Computed values

- rhombohedral Ba2BiTaO6, -2% biaxial strain parallel to (10-10): r²SCAN energy relative to the unstrained cell 6.899 meV/atom, mean in-plane stress, positive in tension -3.942 GPa
- Pb4SeTe3 [P4/mmm], -1.5% biaxial strain in the (110) plane: r2SCAN+rVV10 energy relative to the unstrained cell 6.814 meV/atom, mean in-plane stress, positive in tension -2.251 GPa